Calculated properties

Compound & Case & Theory & Remark & Vibrational frequency in the harmonic approximation [cm^-1] \\
\hline
α-cristobalite SiO2(101) with 4.9 single silanols per nm² & band of the umbrella of CH3 bonded to two Al (one mode per cell) at the reacting site after the step O-SiMe3* + Al2Me6 → O-Al2Me5* + SiMe4 (earlier: SiMe3(NMe2) binds at O-H and loses NMe2 as HNMe2), 1.6 nm² cell & rev-vdW-DF2 & such values missed their lab check in r2SCAN+rVV10; the product may have lower forms & 928 \\